DFT results

[DFT (PBEsol)] zinc blende InAs (space group F-43m, #216), erbium-on-indium substitution, uncharged (remark: the host's gap nearly or wholly closes in this functional): radial force constant kr between Er and each of its 4 nearest As neighbours = 6.0 eV/Å²